rhombohedral ordered Ge$_{0.3}$Si$_{0.7}$ in R3m (-0.75% (0001) biaxial strain) was studied in HSE06 hybrid DFT, where its lowest optical phonon at the zone centre (negative if imaginary) equals 66.19 cm⁻¹.

Cs2Cd2SSe2 in C2/m (on the lattice of Rb2Cd2SSe2) was studied in r2SCAN meta-GGA, where its lowest optical phonon at the zone centre (negative if imaginary) equals 35.42 cm⁻¹, its mean electronic relative permittivity equals 4.813 and its long-wavelength refractive index (mean over directions) equals 2.194.